Calculated properties

TiNi₂Pt (space group P4/mmm), neutral nickel vacancy / r²SCAN / M_tot(with vacancy) − M_tot(pristine) 0.00 μ_B
BaH2 (space group Fm-3m) / r²SCAN / ρ 3.64 g/cm^3 / ΔE vs. competing phases 41 meV/atom / cohesive energy 2.83 eV per atom [lab value: BaH2 (C29, Pnma): density 4.21 g/cm³]
yttrium oxysulfate (Y₂O₂(SO₄)) (space group C2/c) / r2SCAN+rVV10 / STH binding energy 0.81 eV / depth of the hole polaron level 2.24 eV
In₄SnSe₂S₆ (space group Cm) / HSE / calculated direct gap E_g^dir 1.13 eV
KTi₃Mo₁₀S₂₆ (space group Pm) / r²SCAN / ρ 3.36 g/cm^3 / ΔE vs. competing phases 68 meV/atom / cohesive energy 4.77 eV per atom
KYPt₄ (space group R-3m) / GGA-PBEsol / ρ 13.35 g/cm^3 / ΔE vs. competing phases 38 meV/atom / electronic DOS g(E_F) 0.66 per eV per atom
YPtPb (space group F-43m) / GGA-PBEsol / enthalpy of formation -0.83 eV per atom
Zr4CN (space group I41md), (101) surface / r²SCAN / surface energy σ 2.05 J m-2
FeGa₃O₆ (space group P2₁/m) / r2SCAN+U / highest magnetic moment on any atom 3.73 μ_B / E(lowest non-FM order) − E(FM) -149 meV per magnetic atom
PtRuSbTe3 (space group P21) / r2SCAN+rVV10 / enthalpy of formation -0.36 eV per atom
CrTi₂₃O₄₈ (space group Pmmm) / r2SCAN+U / surface oxygen vacancy formation energy 0.75 eV
spinel Sn3N4 (space group Fd-3m) / r2SCAN+rVV10 / ρ 7.47 g/cm^3 / cohesive energy 4.24 eV per atom [lab value: density 7.42 g/cm³ (γ, spinel)]